crystal	space group	case	theory	remark	A_iso(⁶⁹Ga) [MHz]	b(⁶⁹Ga) (axial hf term, A∥ = a + 2b) [MHz]
wurtzite gallium mononitride	-	Mn–Li complex (Mn_Ga–Li_Ga), charge -2, spin 2, about Cs symmetry, nucleus: Ga with 4 N at 1.93 to 1.96 Å, 3.23 Å from the atom with the most spin, mean of 2 alike	HSE06	the isotropic part lacks core polarization	12.4	0.72
β-gallia	C2/m	substitutional Nb impurity at the Ga site (Nb_Ga), charge +1, spin 1/2, on the Ga site with 6 O at a mean 2.00 Å, about Cs symmetry, nucleus: Ga with 6 O at 1.92 to 2.08 Å, 3.12 Å from the atom with the most spin, mean of 2 alike	DD-PBE0 on HSE06 geometries	the isotropic part lacks core polarization	194	2.43